Simulation summary

When the reaction H2* + Cl* → HCl* + H* on Si-terminated NiSi2(111) precovered with 9.5 Cl per nm² (1.15 nm² cell) is calculated with rev-vdW-DF2 (remark: this method missed its lab check on clean surfaces' barriers; the barrier may be too high, as the path starts above the reactants' lowest state; the surface itself rearranges; the layer rearranges into a higher form than its reference, and a lower one may exist; DFT didn't follow the whole path), the change in transition-state energy from the clean surface, with both energies relative to the gas is 1.75 eV.
We ran RPBE//rev-vdW-DF2 on the reaction Rh(EtCp)(chd)* → Rh(EtCp)* + chd* on Rh(211) precovered with 7.9 O per nm² (1.78 nm² cell, chd: 1,3-cyclohexadiene) (remark: the layer rearranges into a higher form than its reference, and a lower one may exist; it binds differently on the clean surface) and found that its change in transition-state energy from the clean surface, with both energies relative to the gas is 2.13 eV.
When fluorine-assisted abstraction CH3CH2OH* + F* → CH3CH2O* + HF* on Ru(0001) precovered with 11.8 F per nm² (in-plane cell area 1.02 nm²) is calculated with optB88-vdW//rev-vdW-DF2 (remark: the same calculation in rev-vdW-DF2 missed its lab check on clean surfaces' barriers; it binds differently on the clean surface), the change in transition-state energy from the clean surface, with both energies relative to the gas is 1.25 eV.
When the reaction Al(N(CH3)2)3* → Al(N(CH3)2)2* + N(CH3)2* on Al/Ni-terminated NiAl(110) precovered with 2.4 Me-amd per nm² (1.64 nm² cell, Me-amd: N,N'-dimethylacetamidinate) is calculated with RPBE//rev-vdW-DF2 (remark: the saddle has no imaginary mode on a rigid slab), the change in transition-state energy from the clean surface, with both energies relative to the gas is 3.75 eV.
We ran rev-vdW-DF2 on aluminum-assisted abstraction MoCl5* + Al* → MoCl4* + AlCl* on Mo(110) precovered with 14.3 Al per nm² (in-plane cell area 1.12 nm²) (remark: this method missed its lab check on clean surfaces' barriers; a lower path, on which other bonds change too, may exist; the clean surface's value is doubtful) and found that its change in transition-state energy from the clean surface, with both energies relative to the gas is 3.02 eV.
When the reaction MoH2Cp2* → MoHCp2* + H* on Si-terminated tetragonal MoSi2(112) precovered with 7.3 H per nm² (1.65 nm² cell) is calculated with r²SCAN+rVV10//rev-vdW-DF2 (remark: the same calculation in rev-vdW-DF2 missed its lab check on clean surfaces' barriers; the surface itself rearranges; the clean surface was searched harder than the layer; the clean surface's value is doubtful), the change in transition-state energy from the clean surface, with both energies relative to the gas is 0.20 eV.
When *W(CH3)6 + *H → *W(CH3)5 + *CH4 on tetragonal WSi2(112), Si-terminated, with 7.2 H/nm² preadsorbed (in-plane cell area 1.24 nm²) is calculated with rev-vdW-DF2 (remark: this method missed its lab check on clean surfaces' barriers), the change in transition-state energy from the clean surface, with both energies relative to the gas is -0.34 eV.
We ran optB88-vdW//rev-vdW-DF2 on the reaction Ti(CH3)Cl3* → Ti(CH2)Cl3* + H* on Al-terminated γ-TiAl(110) precovered with 6.6 C2H5 per nm² (in-plane cell area 1.37 nm²) (remark: the same calculation in rev-vdW-DF2 missed its lab check on clean surfaces' barriers; the surface itself rearranges; the layer rearranges into a higher form than its reference, and a lower one may exist; may include a further rebuilding of the surface; it binds differently on the clean surface) and found that its change in transition-state energy from the clean surface, with both energies relative to the gas is 3.19 eV.
We ran optB88-vdW//rev-vdW-DF2 on the reaction SiH3N(CH3)2* → N(CH3)2* + SiH3* on Si-terminated CoSi2(111) precovered with 3.4 acac per nm² (1.49 nm² cell, acac: acetylacetonate) (remark: the same calculation in rev-vdW-DF2 missed its lab check on clean surfaces' barriers; the layer has a lower arrangement that the search missed; the surface itself rearranges; counts from the reactant's rearranged layer; the top may be too high, as its layer is in a higher form than the reactant's; it binds differently on the clean surface; the clean surface's cell may differ in width; the clean surface's value is doubtful) and found that its change in transition-state energy from the clean surface, with both energies relative to the gas is 1.49 eV.
When the reaction Pt(PF3)* → Pt* + PF3* on Si-terminated PtSi(011) (axes b < a < c) precovered with 10.1 Si per nm² (in-plane cell area 1.58 nm²) is calculated with RPBE//rev-vdW-DF2 (remark: the saddle has no imaginary mode on a rigid slab; it binds differently on the clean surface), the change in transition-state energy from the clean surface, with both energies relative to the gas is -1.06 eV.
We ran rev-vdW-DF2 on the reaction SiHCl3* → SiHCl2* + Cl* on Si-terminated IrSi(011) (axes b < a < c) precovered with 3.8 PF3 per nm² (in-plane cell area 1.57 nm²) (remark: this method missed its lab check on clean surfaces' barriers; a lower path, on which other bonds change too, may exist; the clean surface's value is doubtful) and found that its change in transition-state energy from the clean surface, with both energies relative to the gas is 1.25 eV.
When the reaction Ir(EtCp)(chd)* + O* → Ir(cyclo[CH2CHCHCHCHCH])(EtCp)* + OH* on Ir(111) precovered with 5.0 O per nm² (1.61 nm² cell, chd: 1,3-cyclohexadiene) is calculated with optB88-vdW//rev-vdW-DF2 (remark: the same calculation in rev-vdW-DF2 missed its lab check on clean surfaces' barriers; the clean surface's cell may differ in width), the change in transition-state energy from the clean surface, with both energies relative to the gas is 0.11 eV.
When the decomposition of RuF5* to RuF4* + F* over aluminum-terminated RuAl(100) with preadsorbed hydrogen (14.9 atoms/nm²) (in-plane cell area 1.07 nm²) is calculated with RPBE//rev-vdW-DF2 (remark: the layer rearranges into a higher form than its reference, and a lower one may exist; the clean surface's value is doubtful), the change in transition-state energy from the clean surface, with both energies relative to the gas is -0.03 eV.
We ran optB88-vdW//rev-vdW-DF2 on the reaction Ti(CH3)2Cp2* → Ti(CH3)2(Cp)* + (Cp)* on Si-terminated C54-TiSi2(111) precovered with 8.8 Si per nm² (in-plane cell area 1.82 nm²) (remark: the same calculation in rev-vdW-DF2 missed its lab check on clean surfaces' barriers; the search may have missed a lower arrangement of the layer; it binds differently on the clean surface) and found that its change in transition-state energy from the clean surface, with both energies relative to the gas is 0.18 eV.
When the reaction IrCl(CO)3* + Al* → Ir(CO)3* + AlCl* on Al/Ir-terminated IrAl(110) precovered with 3.9 Al per nm² (in-plane cell area 1.02 nm²) is calculated with r²SCAN+rVV10//rev-vdW-DF2 (remark: the same calculation in rev-vdW-DF2 missed its lab check on clean surfaces' barriers; only an estimate, as no saddle converged; the clean surface's cell may differ in width; the clean surface's value is doubtful; the top lies below the separated reactants or products), the change in transition-state energy from the clean surface, with both energies relative to the gas is 0.52 eV.
We ran optB88-vdW//rev-vdW-DF2 on the cleavage of adsorbed SiH3CH3 to adsorbed CH3 plus adsorbed SiH3 on Si-terminated MnP-type RhSi(011) (b < a < c) precovered to 12.6 Si per nm² (in-plane cell area 1.58 nm²) (remark: the same calculation in rev-vdW-DF2 missed its lab check on clean surfaces' barriers; the search may have missed a lower arrangement of the layer; it binds differently on the clean surface) and found that its change in transition-state energy from the clean surface, with both energies relative to the gas is -0.15 eV.
When the reaction SiH3CH3* → CH3* + SiH3* on Si-terminated NbSi2(10-12) precovered with 7.8 CH3 per nm² (in-plane cell area 1.53 nm²) is calculated with optB88-vdW//rev-vdW-DF2 (remark: the same calculation in rev-vdW-DF2 missed its lab check on clean surfaces' barriers; the barrier may be far too high, as the path may not begin at the reactant's lowest pose; the surface itself rearranges; the layer rearranges into a higher form than its reference, and a lower one may exist; may include a further rebuilding of the surface; the clean surface was searched harder than the layer; only an estimate, as no saddle converged; it binds differently on the clean surface), the change in transition-state energy from the clean surface, with both energies relative to the gas is 0.85 eV.
When Ni(CH2CHCH2)2* → Ni(CH2CHCH2)(CH2CCH2)* + H* over Ni-terminated δ-phase Ni2Si(100) (setting b < a < c) carrying 22.9 Ni atoms nm⁻² (in-plane cell area 1.05 nm²) is calculated with r²SCAN+rVV10//rev-vdW-DF2 (remark: the same calculation in rev-vdW-DF2 missed its lab check on clean surfaces' barriers; may include the slab's own magnetism; the program warned about an electronic state; the clean surface was searched harder than the layer; only an estimate, as no saddle converged; it binds differently on the clean surface), the change in transition-state energy from the clean surface, with both energies relative to the gas is -0.47 eV.
We ran rev-vdW-DF2 on the reaction RuCl4* → RuCl3* + Cl* on Ru/Si-terminated CsCl-type RuSi(110) precovered with 6.2 Cl per nm² (in-plane cell area 0.97 nm²) (remark: this method missed its lab check on clean surfaces' barriers; the saddle has no imaginary mode on a rigid slab; the surface itself rearranges; the layer rearranges into a higher form than its reference, and a lower one may exist; the search may have missed a lower arrangement of the layer) and found that its change in transition-state energy from the clean surface, with both energies relative to the gas is 1.96 eV.
We ran optB88-vdW//rev-vdW-DF2 on the reaction ScCp2Cl* → ScCp2* + Cl* on Al/Sc-terminated Al3Sc(111) precovered with 6.9 CH3 per nm² (in-plane cell area 2.03 nm²) (remark: the same calculation in rev-vdW-DF2 missed its lab check on clean surfaces' barriers; it binds differently on the clean surface) and found that its change in transition-state energy from the clean surface, with both energies relative to the gas is 1.31 eV.
When the elementary step Si2H6* → SiH3SiH2* + H* on the Co/Si-terminated CoSi(100) surface precovered by 0.6 iPr-dad nm⁻² (1.56 nm² cell, iPr-dad: 1,4-diisopropyl-1,4-diazabutadiene) is calculated with RPBE//rev-vdW-DF2 (remark: the clean surface's value is doubtful; the clean surface's cell may differ in width), the change in transition-state energy from the clean surface, with both energies relative to the gas is 0.13 eV.
We ran optB88-vdW//rev-vdW-DF2 on the reaction Al(CH3)2Cl* → Al(CH3)2* + Cl* on Al-terminated θ-CuAl2(001) precovered with 2.2 Me-amd per nm² (1.83 nm² cell, Me-amd: N,N'-dimethylacetamidinate) (remark: the same calculation in rev-vdW-DF2 missed its lab check on clean surfaces' barriers; the layer has a lower arrangement that the search missed; counts from the reactant's rearranged layer; the top may be too high, as its layer is in a higher form than the reactant's; the clean surface's cell may differ in width) and found that its change in transition-state energy from the clean surface, with both energies relative to the gas is -0.25 eV.